Simulation summary

MgNi4Sb in F-43m
functional: r²SCAN
calculated energy gap: 0.00 eV

intermetallic MnFeSn4 in No. 97
functional: r²SCAN
calculated energy gap: 0.00 eV

magnesium niobium nitride (Mg2NbN3) in No. 15
functional: HSE06
calculated energy gap: 2.31 eV

FPSi in No. 160
functional: HSE06
calculated energy gap: 3.35 eV

TaVS4 in P2/m
functional: HSE06
calculated energy gap: 0.00 eV

strontium thorium plutonium nitride (Sr4Th3PuN8) in No. 166
functional: HSE06
calculated energy gap: 1.32 eV

lanthanum aluminum fluoride (LaAlF6) in No. 166
functional: HSE06
calculated energy gap: 8.68 eV

Ba3N2 in P-3m1
functional: HSE06
calculated energy gap: 0.00 eV

yttrium rhodium germanide (Y2Rh2Ge) in No. 15
functional: HSE06
calculated energy gap: 0.00 eV

F4O2Zn2 in No. 8
functional: HSE06
calculated energy gap: 4.64 eV

scheelite CsO4Ru
functional: HSE06
calculated energy gap: 1.61 eV

Ra2LuCmO6 in No. 225
functional: HSE06
calculated energy gap: 0.00 eV

pyrite-type Se2Zn in No. 205
functional: HSE06
calculated energy gap: 1.66 eV

Cd2LuO6Sb in No. 146
functional: HSE06
calculated energy gap: 3.42 eV

In2BiSb in I-42d
functional: HSE06
calculated energy gap: 0.00 eV

MgPTe3 in No. 148
functional: HSE06
calculated energy gap: 1.79 eV

cesium cobalt rhodium sulfide (Cs2CoRhS4) in No. 70
functional: r2SCAN+rVV10
calculated energy gap: 0.30 eV

B2CuO6Sn in No. 2
functional: HSE06
calculated energy gap: 4.06 eV

intermetallic ScPd2 in No. 12
functional: r²SCAN
calculated energy gap: 0.00 eV

CdHg2SSe2 in No. 36
functional: GW (G0W0@HSE06)
calculated energy gap: 0.83 eV

rubidium calcium uranium telluride (Rb2CaUTe4) in No. 10
functional: HSE06
calculated energy gap: 1.77 eV

B2Ba2S6Sr in No. 12
functional: HSE06
calculated energy gap: 3.09 eV

EuMnRhGe2 in I-4m2
functional: HSE06
calculated energy gap: 0.00 eV

Ag3InF8 in P1
functional: HSE06
calculated energy gap: 0.85 eV

AsCoGe in No. 14
functional: HSE06
calculated energy gap: 0.00 eV

Tl3USn2S6 in C2/m
functional: HSE06
calculated energy gap: 1.68 eV

silver magnesium oxide (AgMgO2) in No. 65
functional: HSE06
calculated energy gap: 0.42 eV

magnesium nickel cobalt oxide (Mg6NiCoO8) in No. 123
functional: HSE06
calculated energy gap: 4.49 eV

K3Po2Se2Ta in No. 42
functional: HSE06
calculated energy gap: 1.93 eV

lithium samarium europium oxide (LiSmEu2O4) in No. 62
functional: HSE06
remark: 4f levels left out
calculated energy gap: 0.81 eV

ordered MgI0.5Cl1.5 in No. 164
functional: HSE06
calculated energy gap: 5.76 eV

C11H13NO2 in No. 5
functional: r2SCAN+rVV10
calculated energy gap: 3.23 eV